Calculated properties

| Crystal | Method | Closest Ir separation at the diffusion saddle point (lowest-barrier hop) [Å] | Saddle-point height over the outermost atom of the clean surface, lowest-energy hopping path [Å] | net Bader charge at the saddle point of the lowest-energy hopping path [e] | abs(ms) of the adatom from Hirshfeld partitioning, saddle point of the lowest-barrier hop [μ_B] |
|---|---|---|---|---|---|
| a single Hf adatom on Ir(111) | r2SCAN+rVV10 | 2.41 | 1.94 | 1.47 | 0.00 |